PbLu6Bi9Te24 (Cm) by RPBE (remark: on (001)) => RPBE electric double-layer capacitance 10.3 μF/cm², DFT-RPBE potential of zero charge (pzc) 0.91 V
CsSc3O5 (Cmcm) by DFT-r2SCAN => V/N 15.5 A^3/atom
ScZr19Sb12N3Br (P312, no. 149) by DFT-r2SCAN => formation energy from the elements -1.01 eV per atom
Ti5Al3N3 (P3m1, no. 156) by r2SCAN+rVV10 => V/N 12.7 A^3/atom